DFT results

crystal  symmetry  system  method  remark  result  experimental value
I4Sc2Se  I4/mmm, no. 139  -  r²SCAN  -  cell volume per atom 30.4 Å³/atom  -
FeMn2Nb3  P4/mmm, no. 123  -  r²SCAN  -  net magnetization 0.18 μ_B/atom  -
Al4As4GaSb  I-4m2, no. 119  -  PET-OMat-S (machine-learned potential)  -  cell volume per atom 24.9 Å³/atom  -
O6SbScSr2  I4/m, no. 87  -  r²SCAN  -  unit-cell parameter a 5.662 angstrom; c-axis lattice parameter 8.126 angstrom; mass density 5.583 g cm⁻³; mean nearest-neighbour distance 2.118 angstrom; shortest Sc–neighbor distance in the first coordination shell 2.082 angstrom; longest Sc bond length in the first coordination shell 2.085 angstrom  O6SbScSr2 (tetragonal): density 5.49 g/cm³
Ir2AgZn4  Cmmm  -  GGA-PBEsol  -  density of electronic states g(E) within roughly 0.2 eV on either side of the Fermi level 0.264 states/eV per atom; Voigt–Reuss–Hill shear modulus 64.55 GPa; aggregate Young's modulus Y (VRH) 171.2 GPa; Poisson's ratio (Voigt–Reuss–Hill average) 0.326; longitudinal sound speed in the polycrystalline material 4.589 km s⁻¹; isotropic aggregate VS 2.333 km s⁻¹  -
CuKNa4O2Se  P4/mmm, no. 123  -  N12  -  formation energy per atom -0.99 eV/atom  -
C2ClNO  P-1, no. 2  -  rVV10  -  lowest q = 0 optical phonon frequency ν_opt (minus sign if imaginary) 58.28 1/cm  -
AlInZn  P4/nmm, no. 129  -  r²SCAN  doubtful  density of electronic states g(E) within roughly 0.4 eV on either side of the Fermi level 0.312 states/eV per atom  -
Br2NNaRb4  R-3m, no. 166  -  r²SCAN  -  formation energy per atom -0.68 eV/atom  -
Y4Co2Pt2BC  I4/mmm  -  GAM  -  density of electronic states g(E) within roughly 0.4 eV on either side of the Fermi level 0.653 states/eV per atom  -
Ag2BeGeSeTe3  P1, no. 1  -  HSE  -  cell volume per atom 27.2 Å³/atom  -
WO3 (tungstic oxide)  P2_1/c, no. 14  [001]–[010] shear strain: +1.2%  PET-OMat-S (machine-learned potential)  doubtful  E(ε) − E(0) 0.741 meV per atom; τ_shear 0.863 GPa  -
Al4Ni2ScY  Amm2, no. 38  -  MACE-MPA-0 (machine-learned potential)  -  bulk elastic modulus 88 GPa  -
Ag2MgSiTe4  I-42m, no. 121  under biaxial strain of -3% in the (100) plane  SG4  -  calculated minimum direct energy gap 0.501 eV  -
SrZn2GaSi  I4mm  +2.4% uniaxial strain along [100]  optB86b-vdW  -  density of electronic states g(E) within roughly 0.2 eV on either side of the Fermi level 0.262 states/eV per atom  -
NbRb3SeTe3  R3m, no. 160  under biaxial strain of -2.4% in the (0001) plane  B1WC  -  calculated minimum direct energy gap 2.023 eV  -
BeCd2S2Se  I-4m2  -  GGA-PBEsol  doubtful  mean high-frequency relative permittivity 6.683; mean long-wavelength refractive index 2.585  -
GdSiO  C2/m  -  GGA-PBEsol  -  unit-cell parameter a 6.573 angstrom; cell parameter along the b axis 3.799 angstrom; c-axis lattice parameter 8.620 angstrom; mass density 6.424 g cm⁻³; mean nearest-neighbour distance 2.306 angstrom; conventional unit cell angle β 104.7 deg  -
EuSi2 (europium disilicide)  I4/mmm, no. 139  -  GGA-PBEsol  -  density of electronic states g(E) within roughly 0.2 eV on either side of the Fermi level 1.532 states/eV per atom; Fermi-surface average of vF 1.954 10⁵ m/s; spin polarization near the Fermi level 70.86 %; maximum local spin moment 6.569 μB  -
Sr2Si3Al  P-6m2  -  HISS  -  calculated VBM–CBM gap 0.00 eV  -
B2GeMgN4  I-42m, no. 121  +1.2% [100] uniaxial strain  MACE-MPA-0 (machine-learned potential)  -  cell volume per atom 8.7 Å³/atom  -
In5N4P  R3m  at 10 GPa  r²SCAN  without LO-TO splitting  highest-frequency Γ mode without LO–TO splitting 619 1/cm  -
Ca6S5Se  P-62m, no. 189  -  HSE  -  calculated VBM–CBM gap 3.57 eV  -
ordered Ga0.5Al0.5P  P2/m, no. 10  -  r²SCAN  -  cell volume per atom 20.7 Å³/atom  -
SnS2 (tin(IV) sulfide)  I-42d, no. 122  -  PET-OMAD-S (machine-learned potential)  -  cell volume per atom 27.4 Å³/atom  -
Mg2O7SrTi2  Imm2, no. 44  -1% [100] uniaxial strain  HSE  -  calculated minimum direct energy gap 4.633 eV  -
CdSSeZn  Pmm2, no. 25  -  r²SCAN  without LO-TO splitting  highest-frequency Γ mode without LO–TO splitting 269 1/cm  -
AgBSe2  I-42d, no. 122  -  r²SCAN  doubtful  directionally averaged hole effective mass (harmonic mean) 0.380 m0  -
InAl3N4  R3m  +3.6% biaxial strain in the (0001) plane  HSE  -  calculated minimum direct energy gap 2.535 eV  -
HfSi2 (hafnium disilicide)  P6_422, no. 181  -  HSE  -  density of electronic states g(E) within roughly 0.2 eV on either side of the Fermi level 0.287 states/eV per atom  -
AsGaNSb  Pmn2_1, no. 31  -  HSE  -  calculated VBM–CBM gap 0.40 eV  -
Al5N4Sb  R3m, no. 160  -  PET-MAD-S 1.6 (machine-learned potential)  without LO-TO splitting  highest-frequency Γ mode without LO–TO splitting 824 1/cm  -